Simulation summary

The band of the bend of OH bonded to Si (mixed with the Si-O stretch of OH bonded to Si; the 3rd highest in wavenumber of 3 such; 2 modes per cell) at the reacting site before the step Sn-O-H* + HfCl4 → Sn-O-HfCl3* + HCl (earlier: SnCl4 binds at O-H and loses Cl as HCl, then H2O replaces the grafted group's Cl with OH, releasing HCl (three times)) on SiO2(101) (α-cristobalite, 4.9 single silanols/nm²) (A_cell = 1.6 nm²) was studied in DFT-PBEsol (remark: not checked against measurements; rough, from few k-points), where its in-plane IR intensity per cell (x + y) equals 130 km/mol.
Within DFT-PBEsol, the band of the Si-H stretch of SiH bonded to Ge and two Si (one mode per cell) beside the reacting site before the step SiH2Cl2(g) → SiHCl2* + H* (at two bonded surface atoms (bare Ge and bare Ge)) on Si(110) surface with all other sites capped by H (A_cell = 1.3 nm²) (remark: not checked against measurements) is found to have a surface-normal component of the infrared intensity per cell of 6.7 km/mol.
Within rev-vdW-DF2, the band of the bend of CH bonded to two C and Ru (mixed with the C-C stretch of CH bonded to two C and Ru; the 3rd highest in wavenumber of 4 such; 3 modes per cell) at the reacting site after the step O-H* + Ru(EtCp)(dmpd) → O-Ru(EtCp)* + Hdmpd (dmpd = 2,4-dimethylpentadienyl) on hydroxylated m-HfO2(-111) with 2.3 terminal and 2.3 bridging OH groups per nm² (A_cell = 1.3 nm²) (remark: not checked against measurements; the product may have lower forms) is found to have a surface-normal component of the infrared intensity per cell of 3.5 km/mol.
Within rev-vdW-DF2, the band of the antisymmetric C-H stretch of CH3 bonded to N (the lower in wavenumber of 2 such; 2 modes per cell) at the reacting site after the step N-Hf(NH2)(NMe2)2* + NH3 → N-Hf(NH2)2(NMe2)* + HNMe2 (earlier: Hf(NMe2)4 binds at N-H and loses NMe2 as HNMe2, then NH3 replaces the grafted group's NMe2 with NH2, releasing HNMe2) on β-Si3N4(0001) with 6.0 NH2 and 6.0 NH per nm² (1.5 nm² cell) (remark: not checked against measurements; the product may have lower forms) is found to have a surface-normal component of the infrared intensity per cell of 110 km/mol.
The band of the C-H stretch of CH bonded to two C and Ru (4 modes per cell) at the reacting site after the step C5H5* → C5H4* + H* (earlier: Cp is adsorbed alone) on clean Ru(0001) (A_cell = 1.0 nm²) was studied in r²SCAN+rVV10 (remark: not checked against measurements; the product may have lower forms), where its surface-normal component of the infrared intensity per cell equals 0.3 km/mol.
Within DFT-PBEsol, the band of the bend of OH bonded to two Al (the highest in wavenumber of 3 such; 2 modes per cell) at the reacting site before the step O-H* + HfCl4 → O-HfCl3* + HCl on a-Al2O3 with 7.2 surface OH sites per nm² (A_cell = 1.1 nm²) (remark: not checked against measurements; one small patch, and a learned potential made the glass; other bonds also changed, which the equation doesn't show; rough, from few k-points) is found to have an in-plane IR intensity per cell (x + y) of 600 km/mol.
Within rev-vdW-DF2, the band of the symmetric Mo-F stretch of F bonded to three Mo (one mode per cell) at the reacting site after the step WF6 → WF5* + F* on clean Mo(110) (A_cell = 1.1 nm²) (remark: not checked against measurements; the product may have lower forms) is found to have a surface-normal component of the infrared intensity per cell of 1.9 km/mol.